DFT results

Compound, Space group, experiment, Functional, Static permittivity
Sr2YNbO6, P21/c, "static permittivity 32 (ceramic, microwave frequency)", DFT (LDA), 29.1
KF, Fm-3m, "static permittivity 5.5 (NaCl type, infrared reflectivity oscillator fit)", r2SCAN0, 5.3